At the PBEsol on HSE06 geometries level, an Ir-on-Hf substitution in monoclinic HfO2 (charge -2, spin 1/2, about C1 symmetry, nucleus: Hf with 7 O at 2.04 to 2.30 Å, 3.59 Å from the atom with the most spin) (remark: hardly checked against measurements for such a metal; this charge is never the stable one; the isotropic part lacks core polarization) shows an isotropic component of the ¹⁷⁷Hf hyperfine tensor of 20.8 MHz and a dipolar ¹⁷⁷Hf hyperfine coupling constant T (A∥ = a_iso + 2T) of 1.71 MHz.